Task: estimate the PBEsol on HSE06 geometries result for an yttrium dopant on a silicon site in beta-silicon nitride (charge +1, spin 1, about Cs symmetry, nucleus: N with 3 Si at 1.73 to 1.75 Å, 2.59 Å from the atom with the most spin).
Answer: a_iso(¹⁴N) 4.77 MHz, nitrogen-14 anisotropic hyperfine parameter (A∥ − a)/2 3.11 MHz, ¹⁴N nuclear quadrupole coupling constant -1.59 MHz and net spin within the atom's Voronoi cell 0.120 electrons